Computed values

## Fe in Im$\bar{3}$m, cubic, (112)[11$\bar{1}$] shear loading, all other σ$_{ij}$ = 0
PBEsol results
remark: functionals differ widely for this metal
true stress in shear at 21% strain: 13.9 GPa

## NaCl in Fm$\bar{3}$m, cubic, (110)[1$\bar{1}$0] shear loading, all other σ$_{ij}$ = 0
RPBE results
remark: past the first instability in r2SCAN
true stress in shear at 20.1% strain: 1.49 GPa
true stress in shear at 21% strain: 1.49 GPa
true stress in shear at 24.5% strain: 1.46 GPa
true stress in shear at 28% strain: 1.38 GPa